First-principles data

## Al₅CoRh₄ (#123)
DFT-r2SCAN results
ΔHf: -1.04 eV/atom

## CsRb3Zn2Sn2 (Pm)
DFT-PBEsol results
ΔHf: -0.15 eV/atom

## RuMn3Ag2 (Pm)
DFT-PBEsol results
ΔHf: 0.39 eV/atom

## Al₂CoMnNi₂Ti₂ (#115)
DFT-r2SCAN results
remark: doubtful: it includes the strain energy of another functional's geometry
ΔHf: -0.50 eV/atom

## Ti2ScN (P63/mmc)
DFT-r2SCAN results
remark: doubtful: it includes the strain energy of another functional's geometry
ΔHf: -0.95 eV/atom

## C₈H₂₁NO₄Se (#2)
vdW-DF results
remark: doubtful: it includes the strain energy of another functional's geometry
ΔHf: -0.28 eV/atom

## Cu₂RuTa (#59)
DFT-PBEsol results
ΔHf: -0.07 eV/atom

## Cu₂GeP₂ (#122)
PET-OMAD-S (machine-learned potential) results
ΔHf: 0.00 eV/atom

## Au₂CuS₄Sb (#121)
DFT-r2SCAN results
ΔHf: -0.06 eV/atom

## Ba4AlInSn2As2 (Pm)
DFT-PBEsol results
ΔHf: -0.75 eV/atom

## B₂Cu₂S₂SeTe (#5)
DFT-PBEsol results
ΔHf: -0.16 eV/atom

## GeLu₄O₁₄Sn₃ (#166)
DFT-HSE06 results
ΔHf: -2.68 eV/atom